reaction PtF6(g) + 3 SiH3CH3(g) → PtSi(s) + 2 SiF3CH3(g) + 9/2 H2(g) + CH3(g)
functional: CCSD(T) with measured sublimation enthalpies and rev-vdW-DF2's formation energy of the solid
ΔH_rxn(298 K): -19.71 eV

Ta in Im-3m, N hopping between interstitial positions, in 1 bar NH3 + 1 bar H2, dilute limit assumed, compound phases excluded
functional: PBEsol + harmonic transition-state theory on rescaled r2SCAN geometries and vibrations
remark: the same calculation in r2SCAN missed its lab check on diffusivities; beyond the dilute limit, so only a formal value
log10 P (permeability in atoms/m/s, T = 100 °C): 28.5
log10 P (permeability in atoms/m/s, T = 400 °C): 26.4
log10 P (permeability in atoms/m/s, T = 800 °C): 25.7

isolated Fe adatom on Cl-terminated Si(100)-(2×1) (one Cl per dimer atom)
functional: r2SCAN+rVV10
remark: this method missed its lab check on metal adatoms; the adatom is metastable, as it's lower once it enters or rearranges the surface; it lies within the top layers, so is no ordinary adatom
adatom adsorption energy E_ads (gas-phase atom as zero, negative if bound): -2.933 eV

bare, unpassivated (100) MgO, W atom (bonded to 4 N, and to O of the surface) of intact adsorbed W(NtBu)2(NMe2)2, θ = 0.57 nm⁻²
functional: PBEsol ΔSCF on r2SCAN+rVV10 geometries
remark: not checked against measurements; less sure for a transition metal in a compound
core-level W 4f7/2 binding-energy shift (relative to W bonded to 4 N in gaseous W(NtBu)2(NMe2)2): -0.22 eV